RuTa5 in Cmmm by GGA-PBEsol -> bulk modulus K 230 GPa
HfPtAgCu in I-4m2 by PET-MAD-S 1.6 (machine-learned potential) -> bulk modulus K 162 GPa
AuSc2Mg in P4/mmm by GGA-PBEsol -> bulk modulus K 72 GPa
Ba2RhVO6 in Fm-3m by HSE -> bulk modulus K 183 GPa